First-principles data

* Pt (platinum), at a pressure of 8 GPa: PBEsol density of states within about 0.2 eV of the Fermi level 1.715 states/eV per atom, mean Fermi velocity 4.486 10⁵ m/s
* WSSe, freestanding sheet, +0.8% in-plane biaxial strain: Stillinger-Weber (force field) energy relative to the unstrained cell 1.776 meV/atom, mean in-plane stress, positive in tension 1.173 N/m
* monoclinic MoZrS5 (Pm, monoclinic), at a pressure of 6 GPa: PBEsol calculated band gap 0.00 eV
* tetragonal Al2Ga (I4/mmm, tetragonal), -1.6% uniaxial strain parallel to [100]: PBE (remark: doubtful: the k-mesh, or the interpolation on it, may be too coarse) density of states within about 0.2 eV of the Fermi level 0.342 states/eV per atom, mean Fermi velocity 13.22 10⁵ m/s